When Si on C's site next to interstitial O in 4H-SiC (P63mc) (on the hexagonal site of C, net spin 0 μB at charge +2 and 1 μB at charge +1, in a metastable form at charge +1) is calculated with DFT-r2SCAN (remark: one charge is never the lowest (negative U); such barriers missed their lab check, and real ones can be far lower), the classical barrier to hole trapping by the defect in charge state +1, from configuration-coordinate curves is 0.00 eV and the Marcus barrier for hole capture in charge state +1 is 0.01 eV.
When the bond-breaking step HCOOH* → CHOH* + oxygen adatom on molybdenum (110) with a preadsorbed CO density of 7.1 nm⁻² (1.12 nm² cell) is calculated with harmonic transition-state theory on r2SCAN+rVV10//rev-vdW-DF2 (remark: the same calculation in rev-vdW-DF2 missed its lab check on clean surfaces' barriers; the barrier may be far too high, as the top wasn't joined to the reactant; any barrier to entering the layer is left out; no saddle, as the path falls straight to the products), the common logarithm of the reaction probability per surface collision from the gas phase at 300 °C, layer blocking not included is 0.0.
We ran r2SCAN+rVV10 on the band of the bend of CH bonded to two C and Ru (mixed with the C-C stretch of CH bonded to two C and Ru; the 4th highest in wavenumber of 7 such; one mode per cell) at the reacting site after the step C5H5* → C5H4* + H* (earlier: Cp is adsorbed alone) on bare Ru(0001) (1.0 nm² cell) (remark: the product may have lower forms) and found that its share of the assigned vibration in the band is 52 %.
When the band of the C-C stretch of CH3 bonded to C (2 modes per cell) at the reacting site before the step ZnEt* → Zn* + Et* (earlier: ZnEt2 dissociates at its bond to Et) on bare Ir(111) (1.0 nm² cell) is calculated with r2SCAN+rVV10 (remark: noisy force constants), the k$_∥$ (Cartesian, interatomic, along the bond) is 18.5 eV/Å².
We ran DFT-r2SCAN on Zr_Al at the Σ3 (111)[1-10] STGB in CsCl-type IrAl (most stable site, one solute atom per 0.62 nm²) and found that its nearest Ir neighbour distance from the Zr solute is 2.80 Å, its nearest Al neighbour distance from the Zr solute is 3.16 Å, its Bader charge on the Zr solute atom is 1.85 e and its Voronoi cell volume of the Zr solute is 18.0 Å³.
When a surface Hf atom (bonded to 6 O, and to I of the adsorbate; 1.6 Å below the adsorbate-free surface's top heavy atom; one of 3 alike) beside intact adsorbed TiI4 on hydroxylated monoclinic HfO$_2$(-111) surface (2.3 terminal OH/nm², 2.3 bridging OH/nm²) (coverage 0.76 per nm²) is calculated with HSE06 ΔSCF on r2SCAN+rVV10 geometries (remark: its lab check passed, but had no case like this; its calibration, in a metal, may not carry over; a bond of the surface opens; less sure for a transition metal in a compound), the E$_B$(Hf 4f7/2) (adsorbate-free surface E$_{vac}$ = 0, calibrated to one experimental line) is 21.49 eV.
We ran DFT-PBEsol on a single Ti adatom on bare GaAs(110) (remark: the same calculation in r2SCAN+rVV10 missed its lab check on barriers; the adatom is metastable, as it's lower once it enters or rearranges the surface; it may sink or react before it hops; it lies within the top layers, so is no ordinary adatom; assumes that the spin changes freely along the path; functionals disagree on its spin) and found that its lowest hopping diffusion barrier is 0.889 eV and its activation energy for adatom hopping in the second easiest direction is 1.263 eV.
We ran DD-r2SCAN on the gallium-sulfur pair (Ga$_\text{Al}$–S$_\text{N}$) in aluminium nitride (AlN) (in its lowest form at each charge) (remark: not checked against measurements) and found that its charge-state +1 relaxation volume, Fermi level pinned to the valence band edge is 13.7 Å³, its ΔV$_{rel}$ (q = +1, E$_F$ = E$_C$) is 20.7 Å³, its dE_f/dε_∥ ((001) biaxial strain, tension positive, charge state +1, E$_F$ = E$_{VBM}$) is -171 meV/%, its strain derivative of the defect formation energy for uniaxial stress along [100] (tensile strain positive), charge state +1, E$_F$ at the VBM, minimum over defect orientations is -65 meV/% and its strain coefficient of the formation energy (tension positive) for uniaxial loading along [100] with free lateral relaxation, most positive over orientations, charge +1, Fermi level at E$_V$ is -59 meV/%.
When a single Bi adatom on Os(0001) is calculated with r2SCAN+rVV10 (remark: this method missed its lab check on barriers), the lowest hopping diffusion barrier is 0.165 eV.
We ran DFT-HSE06 on the zinc-lithium pair (Zn$_\text{Si}$–Li$_\text{i}$) in elemental silicon (Si) (charge 0, spin 1/2, about C1 symmetry, nucleus: Si with 3 Si at 2.33 to 2.37 Å, 1 Zn at 2.45 Å and 1 Li at 2.65 Å, 3.85 Å from the atom with the most spin) (remark: probably depends on the cell's size) and found that its Voronoi spin population of the atom is 0.102 electrons, its site-projected net spin of s character (PAW sphere) is 0.005 electrons, its integrated p spin density inside the atomic PAW sphere is 0.043 electrons and its d contribution to the site's PAW-sphere spin magnetisation is 0.001 electrons.
When the reaction PH2C(CH3)3(g) → PHC(CH3)3* + H* (dissociative adsorption; PHC(CH3)3 goes to the Ga atom and H to the P atom) at the two atoms of one dimer (bare Ga and bare P) on clean GaP (001) 2×4 mixed-dimer structure (2.36 nm² cell) is calculated with r2SCAN+rVV10 (remark: its k-points omit Γ, so the gap may be too wide), the computed band gap of the thin slab before the reaction step (surface states included) is 1.48 eV, the computed band gap E$_g$ of the thin slab with surface states at the transition-state geometry is 1.45 eV and the computed thin-slab band gap including surface states with the products adsorbed is 1.45 eV.
When Al(Me-amd)I2 adsorbed on Al/Cu-terminated θ-CuAl2(101) (Me-amd: N,N'-dimethylacetamidinate) is calculated with rev-vdW-DF2, the ΔE$_{ZPE}$ upon adsorption is 0.03 eV, the net atoms-in-molecules (AIM) charge of the adsorbate is -0.34 e, the ΔΦ upon adsorption (1 adsorbate per 1.41 nm²) is -0.35 eV and the highest-frequency harmonic mode of the adsorbate is 3083 cm⁻¹.
We ran HISS on a regular Si-Si bond with added NH near the interface of SiO2 on Si0.5Ge0.5(001) strained to Si (1.6 Å into the Si0.5Ge0.5 from interface 1) (remark: one site in one model; a lower structure may be missing; not checked against measurements) and found that its binding energy of NH at the defect relative to a free NH radical (positive if bound), same charge 0 before and after is 4.76 eV, its E$_b$(NH) relative to the isolated NH radical, E$_b$ > 0 if bound, E$_F$ = E$_V$ of Si$_{0.5}$Ge$_{0.5}$ is 4.76 eV, its energy released on binding a free NH radical, Fermi level at the middle of the Si$_{0.5}$Ge$_{0.5}$ band gap is 4.76 eV and its NH dissociation energy to the free NH radical, Fermi level at the conduction-band edge of Si$_{0.5}$Ge$_{0.5}$ is 4.76 eV.
When perovskite KNbO3 ((110) film at 0% biaxial strain, space group R3m, pseudocubic axes a ≤ b) is calculated with DFT (LDA) (remark: not checked against measurements; one mode may be slightly unstable), the average Nb polar off-centering along a is 0.080 Å, the average polar shift of Nb in the b direction is 0.079 Å and the avg. Nb polar shift ∥ c is 0.079 Å.
When an interstitial silver atom in Bi$_3$SbTe$_6$ (R-3m) (an ordered alloy) is calculated with DD-RSH-CAM + a hydrogenic model with r2SCAN's band mass (remark: a lower state may be missing; spin-orbit coupling matters here, and is left out; less sure for a partly filled d or f shell; this method missed its lab check), the (+/0) CTL above the VBM is 0.56 eV and the (+/0) CTL below the CBM is 0.00 eV.
We ran DFT-r2SCAN on a Zn atom (bonded to 5 O; 3.12 Å from the defect) at an O vacancy (charge 0; the missing O was bonded to 4 Zn; nearest metals Zn at 1.6 Å, Zn at 1.7 Å, Zn at 1.9 Å, Zn at 2.4 Å and Zn at 3.1 Å) in a-Ga-Zn-O (cation ratio Ga:Zn = 1:5) (remark: not checked against measurements; a learned potential made the glass; with the core hole its sign may differ) and found that its initial-state Zn 1s binding energy relative to the average for zinc in the defect-free film is -0.28 eV and its ΔE$_B$(Zn 1s, initial state) with respect to the same site in the defect-free cell is -0.08 eV.